Computed values

Crystal; System; Functional; Remark; Result
amorphous TiO2 with 4.1 OH per nm²; "reaction C4H12NOSi* + H* → C4H13NOSi at a full inhibitor layer of bis(dimethylamino)dimethylsilane (bound by SiMe2(NMe2)2 + H* → SiC4H12N* + C2H7N; 2.0 per nm²), 1.46 nm² cell"; transition-state theory on rev-vdW-DF2//r2SCAN+rVV10; "r2SCAN+rVV10 missed its lab check on layers' densities and losses; a higher saddle may lie on the way; one patch of a glass that a learned potential made"; "Arrhenius activation energy of the forward reaction (250 °C) 0.74 eV; log10 of the rate constant of the forward reaction in s⁻¹ (250 °C) 4.9; log10 of the reverse rate constant in s⁻¹ (250 °C) 6.2"
dissociation of adsorbed SiH2OC(CH3)(CHC(CH3)(O)) into acac* and SiH2* on Ru(0001); acac: acetylacetonate; optB88-vdW//rev-vdW-DF2; the same calculation in rev-vdW-DF2 missed its lab check; activation barrier from the adsorbed reactant 0.59 eV